Calculated properties

Q: What does r2SCAN give for Ag-for-Zr substitution in amorphous Ru₅₀Zr₅₀ (sample mean, one value per site) (remark: not checked against measurements; a learned potential made the glass; only 1 site gave a value; sites were chosen for an easy hop of the host's atom)?
A: The impurity–vacancy binding energy with a neighboring V_Zr (positive values mean attraction) is -0.02 eV.

Q: What does DD-PBE0 on HSE06 geometries give for Mn on Ga's site next to interstitial N in wurtzite GaN in P63mc (charge +1, spin 2, about Cs symmetry, nucleus: Ga with 4 N at 1.94 to 1.96 Å, 3.17 Å from the atom with the most spin, mean of 2 alike) (remark: a state with opposed spins is lower; not HSE06's ground state; the isotropic part lacks core polarization)?
A: The ⁶⁹Ga isotropic hyperfine coupling is 14.6 MHz and the axial hyperfine coupling constant b of ⁶⁹Ga (with A∥ = a + 2b) is 1.18 MHz.

Q: What does HISS + transition-state theory with a kT/h prefactor give for an N(Ga)2(Al) dangling-bond defect near the interfaces of Si₃N₄ with the polar faces of Al₀.₂₅Ga₀.₇₅N (0.8 Å into the Al0.25Ga0.75N from interface 2, the N face, (000-1), of Al0.25Ga0.75N against Si3N4, total charge 0, reaction: N-H → bare N + H on a nearby anion) (remark: one path at one site in one model; not checked against measurements)?
A: The common logarithm of the forward rate coefficient in s⁻¹, with zero-point correction, at 125 °C is -12.2, the common logarithm of the forward rate coefficient in s⁻¹, with zero-point correction, at 400 °C is -1.7, the log10 kr (s⁻¹, ZPE-corrected, T = 125 °C) is -0.3 and the log10 kr (s⁻¹, ZPE-corrected, T = 400 °C) is 5.3.

Q: What does r2SCAN give for yttrium substituting for hafnium near the interface of amorphous HfO₂ on amorphous InGaZn₄O₇ (at a depth of 0.7 Å in amorphous HfO₂ from interface 1, 5-fold coordinated by O) (remark: one site in one model; involves a charge at which the stack's own anions bond to each other; the same calculation in HSE06 missed its lab check)?
A: The (+1/-1) charge transition level above the VBM of amorphous InGaZn₄O₇ is 0.70 eV.

Q: What does optB88-vdW//rev-vdW-DF2 give for the fragmentation of surface-bound Ni(CH₂CHCH₂)₂ into Ni(CH₂CHCH₂) and CH₂CHCH₂ adsorbates on Si-terminated NiSi₂(111) after preadsorption of 15.6 × 10¹⁴ Ni atoms/cm² (periodic surface cell of 1.15 square nanometres) (remark: this method puts whole depositions too far uphill; an adsorbed state may be short-lived)?
A: The energy of reaction with all species adsorbed separately is -0.17 eV.

Task: estimate the r2SCAN+rVV10 result for a 5-atom Pt cluster on β-Si3N4(10-10) with 4.5 NH2 and 4.5 NH per nm² (lowest form found, unreacted with the surface) (remark: this method missed its lab check; may include a change of the surface itself; a lower flat form between the capping groups may have been missed; the flat form isn't level).
Answer: formation energy per metal atom (reference: bulk metal) 1.88 eV, cluster binding energy per atom with respect to atoms in vacuum (> 0 if bound) 4.23 eV and dissociation energy into adsorbed 3-atom and 2-atom clusters 2.42 eV

Task: estimate the DD-PBE0 on HSE06 geometries result for the C vacancy neighboring Al on the Si site in 3C-carborundum in F4̄3m (3C polytype, charge state 0, S = 1/2, approximately Cs symmetry).
Answer: total spin population on the Al atoms 0.03 electrons, total spin population on the C atoms 0.28 electrons and total spin population on the Si atoms 0.69 electrons

Q: What does r2SCAN give for the O self-interstitial neighboring Si on the Hf site in o-hafnium dioxide in Pca2₁ (charge +2, at a 3-fold site of O, C1 symmetry, local vibrational mode: the 3rd highest of 4)?
A: The fraction of the mode's kinetic energy on an O atom 1.66 Å from the defect's Si (larger fraction of 2 such atoms) is 0.30, the KE(O)/KE(mode) for O at 1.66 Å from defect Si (lower ratio of 2 such atoms) is 0.23, the proportion of the vibrational mode's kinetic energy localised on the silicon of the defect is 0.21, the fractional contribution to the kinetic energy of the mode from one oxygen atom located 1.46 Å from the defect oxygen is 0.07, the share of the mode's kinetic energy on the defect's O with the shorter distance to its nearest O is 0.06 and the fractional contribution to the kinetic energy of the mode from one oxygen atom located 1.72 Å from the defect silicon is 0.05.

Task: estimate the HSE06 result for wurtzite ZnO with Sn on 2.08% of the cation sites and compensating vacancies on 2.08% of the cation sites (stress-free, one quasi-random Zn46SnO48 cell, single domain) (remark: the same calculation in r2SCAN+rVV10 missed its lab check).
Answer: piezoelectric modulus d33 11.8 pm/V, piezoelectric modulus d31 -5.1 pm/V, piezoelectric modulus d15 -9.6 pm/V and effective piezoelectric coefficient d33,f of a clamped film along c 6.71 pm/V

Task: estimate the ωB97M-V//r2SCAN+rVV10 result for the reaction Al* + 3 F* + SiI4(g) → Al vacancy + AlF2I(g) + SiFI3(g) at a top Al atom (originally bonded to 5 F) on α-AlF3(11-20) (1.39 nm² cell) (remark: r2SCAN+rVV10 missed its lab check on which materials etch).
Answer: overall reaction energy per atom removed 3.80 eV

Task: estimate the r2SCAN+rVV10//rev-vdW-DF2 result for the reaction Zr(MeCp)* → Zr(cyclo[C(CH2)CHCHCHCH])* + H* on Al-terminated D023-ZrAl3(110) (remark: the same calculation in rev-vdW-DF2 missed its lab check; the barrier may be too low, as DFT didn't follow the whole path).
Answer: Ea from the adsorbed reactant 1.00 eV

Q: What does r2SCAN-D4//ωB97X-D3(BJ) give for the gas-phase dissociative electron attachment e⁻ + Ni(allyl)(hfac) → Ni(hfac)⁻ + allyl (hfac: hexafluoroacetylacetonato) (remark: not checked against measurements; the double hybrid and the other functionals disagree; a ground state's spin is unsure)?
A: The Eth (thermochemical, 0 K) is 1.24 eV.

Q: What does harmonic transition-state theory on r2SCAN+rVV10//rev-vdW-DF2 give for the dissociation of adsorbed TaCl₅ into adsorbed TaCl₄ and adsorbed Cl on the Si-terminated (101̄2) surface of TaSi₂ precovered with 7.9 Cl per nm² (periodic surface cell of 1.53 square nanometres) (remark: the same calculation in rev-vdW-DF2 missed its lab check on clean surfaces' barriers; the layer has a lower arrangement that the search missed; the saddle has no imaginary mode on a rigid slab; the surface itself rearranges; counts from the reactant's rearranged layer; the top may be too high, as its layer is in a higher form than the reactant's; may include a further rebuilding of the surface; may be too fast, as any rise to the separated fragments isn't counted)?
A: The log10 of the reactive sticking probability at 300 °C, assuming no blocking by the layer is -18.4.

Task: estimate the r2SCAN+rVV10 result for the reaction B-O + HCl → B-Cl + H-O of one molecule with one B-O bond in borosilicate glass with an atomic ratio B:Si = 4:15 (modeled as Si₃₀B₈O₇₂) (one representative bond, r = 1.36 Å, attacked atom B (neighbors O ×3), leaving atom O (neighbors B ×1, Si ×1, bond angle 143°)) (remark: not checked against measurements; the glass is a bond-switching model).
Answer: energy of the unreacted molecule adjacent to the bond vs. the isolated molecule and guest-free glass -0.13 eV

Q: What does transition-state theory on RPBE-D3(0) on r2SCAN+rVV10 geometries give for one F atom on free-standing graphene with a four-atom hole (one C and its three neighbours) whose 6 rim atoms each carry one H (remark: not checked against measurements; only between two bound sites, not for getting free; leaving the opening costs more; rough, by a factor of ten or more; no tunnelling)?
A: The log10 of the hopping rate in 1/s over the barrier through the sheet, from the landing position at 25 °C is 2.6 and the log10 of the hopping rate in 1/s over the barrier through the sheet, from the landing position at 400 °C is 8.5.

Q: What does rev-vdW-DF2 give for an ordered monolayer of the amine C18H39N (R-NH2 → RNH2*, R = octadecyl) on Rh(111) (clean surface) (5.36 × 10¹⁴ molecules/cm², 1 per cell) (remark: this kind of calculation missed its lab check; such tilts were far too large)?
A: The tilt angle of the tails relative to the surface normal is 3 °.

Q: What does transition-state theory on r2SCAN+rVV10 give for a single molybdenum adatom at an A-type step, with its square microfacet, on Mg(0001) (remark: this method missed its lab check on barriers; the adatom is metastable, as it's lower once it enters or rearranges the surface)?
A: The periphery-diffusion hopping rate per path along the foot of the step at 25 °C is 1.8e+06 s⁻¹, the periphery-diffusion hopping rate per path along the foot of the step at 100 °C is 3e+07 s⁻¹, the periphery-diffusion hopping rate per path along the foot of the step at 250 °C is 7.8e+08 s⁻¹ and the periphery-diffusion hopping rate per path along the foot of the step at 400 °C is 4.7e+09 s⁻¹.

Q: What does RPBE give for Zn at the Σ13 (510)[001] symmetric tilt grain boundary in bcc Mo (1.32 solute atoms per nm²) (remark: the same calculation in r2SCAN missed its lab check)?
A: The segregation energy at the most favorable segregation site, referenced to the lowest-energy bulk Mo site (negative means segregation is favorable) is -0.52 eV.

Task: estimate the PBEsol result for the band of the torsion of OH bonded to Si (the lower in wavenumber of 2 such; one mode per cell) at the reacting site after the step O-H* + SiMe3(OEt) → O-SiMe2(OEt)* + CH4 on amorphous SiO₂ with a surface OH density of 4.1 nm⁻² (slab model with a cell area of 1.5 nm²) (remark: such values missed their lab check in r2SCAN+rVV10; one small patch, and a learned potential made the glass; the product may have lower forms).
Answer: vibrational frequency in the harmonic approximation 823 1/cm

Task: estimate the r2SCAN+rVV10 result for a free-standing (111) film of 5 cation layers cut from polar orthorhombic (Pca21) Hf0.5Zr0.5O2 (polar axis c, Hf and Zr in alternate planes, with 2 × (O replaced by NH) on each face per 45 Å² cell) (remark: not checked against measurements; includes the effect of the field from its faces' net charge).
Answer: excess stress per surface in the direction of the 7.14 Å cell edge (positive values tensile) 2.55 N/m, surface excess stress per side of the slab, at right angles to the 7.14 Å cell axis (negative if compressive) 3.33 N/m and magnitude of the excess shear stress per face along the 7.14 Å cell edge 0.24 N/m

Task: estimate the HSE06 result for an H interstitial near where HfO₂ meets the (110) face of GaAs (6.2 Å into the GaAs from interface 2, the lower (110) face of GaAs against HfO2, bonded to 1 As + 1 Ga at charge +1, bonded to 1 Ga at charge -1, Fermi level at the VBM of GaAs, against H2 molecules) (remark: one site in one model; not checked against measurements).
Answer: ΔHf (q = 0) 2.05 eV and ΔHf (q = -1) 2.39 eV

Q: What does DD-r2SCAN give for Bi on the Zn site in zincite (zinc(II) oxide) (total spin moment of 1 μB in the +2 charge state and 0 μB in the +1 charge state)?
A: The generalized coordinate change ΔQ, charge states +2/+1 is 1.65 amu^½ Å and the maximum atomic displacement between charge states +2 and +1 is 0.15 Å.

Q: What does PBE0-D3(BJ) on r2SCAN+rVV10 geometries give for the reaction Al-O + NH3 → Al-NH2 + H-O of one molecule with one Al-O bond in Al₂SiO₅ (amorphous) (one bond selected for low ETS, r = 1.7 Å, CN(attacked Al) = 4 O, CN(leaving O) = 2 Al, θ(Al–O–Al) = 126°) (remark: not checked against measurements; a learned potential made the glass; other bonds change too; the search is unsure in glasses with a metal)?
A: The energy of the unreacted molecule adjacent to the bond vs. the isolated molecule and guest-free glass is -0.89 eV.

Q: What does r2SCAN give for interstitial Cr in VN in P-6m2 (remark: not checked against measurements)?
A: The heat of solution of Cr from bulk chromium is 9.01 eV.

Task: estimate the rev-vdW-DF2 result for an ordered monolayer of the alcohol C10H5F17O (R-OH → RO* + ½ H2, R = 1H,1H,2H,2H-perfluorodecyl) on Ni(111) (clean surface) (2.4 × 10¹⁴ molecules/cm², 1 per cell) (remark: not checked against measurements).
Answer: reaction energy per molecule relative to the uncoated surface and gas-phase molecules (negative = favorable) -1.28 eV, area-normalised energy of reaction between the uncoated substrate and the vapour (negative when exothermic) -3.1 eV/nm² and work function of the bare surface 5.37 eV

Q: What does ωB97M-V/SMD//B3LYP-D4 give for the aqueous cleavage of the Si-N bond of Si(NHSiH3)2(OH)-NHSiH3 (a cluster model of silicon nitride) by H3PO4 with H3O⁺ (3 further explicit waters, etchant at 1 mol/L, its parts already together, an alternative to the lowest path found, associative path) (remark: this method missed its lab check; ωB97M-V's Si-N barriers are far below those from measured etch rates)?
A: The overall free-energy barrier ΔG‡ (25 °C, largest climb from the reactants or any earlier minimum) is 48.2 kJ/mol.

Task: estimate the r2SCAN+rVV10 result for a surface Ir atom (bonded to 9 Ir, and to C of the adsorbate; 0.2 Å above the adsorbate-free surface's top heavy atom) beside the adsorbed product of the step W(CO)6 → W(CO)5* + CO* on bare Ir(111) (coverage 0.98 per nm²) (remark: the product may have lower forms).
Answer: minimum Ir–Ir bond length 2.70 Å, length of the longest iridium–iridium bond 2.84 Å and surface–adsorbate Ir–C bond length 1.84 Å

Task: estimate the binary-encounter-Bethe (BEB) theory on G0W0 levels//ωB97X-D3(BJ) result for gaseous GeMe (name: methylgermanium) (remark: not checked against measurements).
Answer: ⟨σ_ion v⟩ for Maxwellian electrons at kT_e = 2 eV 9.5e-16 m³/s, ⟨σ_ion v⟩ for Maxwellian electrons at kT_e = 3 eV 4.6e-15 m³/s, ⟨σ_ion v⟩ for Maxwellian electrons at kT_e = 5 eV 2e-14 m³/s and ⟨σ_ion v⟩ for Maxwellian electrons at kT_e = 10 eV 7.5e-14 m³/s

Task: estimate the transition-state theory on rev-vdW-DF2//r2SCAN+rVV10 result for the reaction Si2H6(g) → Si2H5* + H* (dissociative adsorption; Si2H5 goes to the Ge atom and H to the Si atom) at the two atoms of one dimer (bare Si and bare Ge) on Si₀.₅Ge₀.₅ (001) 2x1, clean, fully strained to Si, in-plane strain −2.0% (2.36 nm² simulation cell) (remark: r2SCAN+rVV10 missed its lab check on barriers; one random arrangement of the alloy).
Answer: decadic logarithm of the rate per available site in 1/s, from the gas phase over the barrier, at 1 Torr and 400 °C 3.1, decadic logarithm of the rate per available site in 1/s, from the gas phase over the barrier, at 1 Torr and 600 °C 2.8, decadic logarithm of the rate per available site in 1/s, from the gas phase over the barrier, at 1 Torr and 800 °C 2.7, decadic logarithm of the rate per available site in 1/s, from the gas phase over the barrier, at 1 Torr and 1000 °C 2.7, log10(k/s⁻¹) from the adsorbed state at 400 °C 8.9 and log10(k/s⁻¹) from the adsorbed state at 600 °C 9.5

Q: What does r2SCAN ΔSCF give for an O atom (neighbours Ga at 1.86 Å (which has 5 O), In at 2.19 Å (6 O), In at 2.23 Å (4 O), In at 2.24 Å (6 O); 3.26 Å from the defect) at an O vacancy holding one H (charge -1; as H on metal; the missing O was bonded to 4 In; nearest metals In at 2.0 Å, In at 2.3 Å, In at 2.3 Å, In at 2.3 Å and In at 3.6 Å) in non-crystalline In-Ga oxide of metal composition In:Ga = 3:1 (remark: not checked against measurements; a learned potential made the glass; it may ionize in a larger cell; metals trap two of the electrons, and in HSE06 such forms are almost never as stable as charge +1; without the cell's charged background, about 0.2 eV higher per unit of positive charge)?
A: The O 1s XPS binding energy shift vs. the mean over O atoms in the defect-free film is -0.60 eV.

Task: estimate the PW6B95-D3(BJ)//ωB97X-D3(BJ) result for gas-phase ligand exchange between SiBr₃CH₃ and Al(CH₃)₃ to form SiBr₂(CH₃)₂ and Al(CH₃)₂Br (remark: not checked against measurements).
Answer: ΔH‡ (298 K, singlet path, vs. separated reactants) 68.1 kJ/mol

Q: What does HSE06 ΔSCF on r2SCAN geometries give for an In atom (with a share of the trapped electrons; neighbours O at 2.17, 2.26, 2.30 and 2.36 Å; nearest metal Zn at 2.75 Å; 2.96 Å from the defect) at interstitial H (charge -1; as a hydroxyl; nearest metals In at 2.5 Å, In at 2.6 Å, Zn at 2.6 Å, Zn at 2.7 Å and Zn at 2.7 Å) in a-In–Ga–Zn–O with cation ratio In:Ga:Zn = 3:1:2 (remark: not checked against measurements; a learned potential made the glass; metals trap two of the electrons, and in HSE06 such forms are almost never as stable as charge +1; includes a lasting rearrangement of the glass; without the cell's charged background, about 0.2 eV higher per unit of positive charge)?
A: The In 3d XPS binding energy shift vs. the mean over In atoms in the defect-free film is -0.37 eV.